First-principles data

Formula & Symmetry & System & Method & Result \\
\hline
Sc3CF3 & R-3 & - & HSE06+D3(BJ) & density of states within about 0.4 eV of the Fermi level 0.334 states/eV per atom \\
ZrHgS$_{2}$ (100) & C2/c & 15.5 Å thick film & DFT-LDA & work function 5.4 eV \\
RbO$_{2}$ (010) & C2/c & 9.0 Å thick film & DFT-LDA & work function 3.8 eV \\
Mo$_{10}$WTiTa$_{4}$ & Cmmm & - & HSE06 hybrid DFT & density of states within about 0.4 eV of the Fermi level 0.491 states/eV per atom; energy of mixing from Ta2TiMo5 and Ta2WMo5 in the I4/mmm structure -6.504 meV/atom \\